We ran transition-state theory on rev-vdW-DF2//r2SCAN+rVV10 on MoCl5 adsorbed on a full inhibitor layer of butylphosphonic acid (bound by BuPO3H2 + OH* → PC4H10O3* + H2O; 3.4 per nm²) on a-SiO2 slab with 4.1 surface OH per nm² (lateral cell area 1.45 nm², under 10 Pa of gas) (remark: not checked against measurements; one patch of a glass that a learned potential made; the slab has a lower form; with estimated vibrations) and found that its log10 of the equilibrium fractional coverage by the intact molecule, ignoring reactions (400 °C) is -9.6.